First-principles data

formula, symmetry, case, theory, remark, "formation energy above that of the most favorable N site, at the Os-rich extreme where the formation energy of a native defect falls to zero [eV]", "formation energy above that of the most favorable N site, at the Al-rich extreme where the formation energy of a native defect falls to zero [eV]", "formation energy relative to the most stable N site, at the midpoint of the chemical potential range [eV]"
cubic OsAl, Pm3̄m, vacancy-nitrogen pair (Va(Os)–Nᵢ), r2SCAN meta-GGA, not checked against measurements; a lower pair with a displaced host atom isn't counted, 1.37, 0.41, 0.89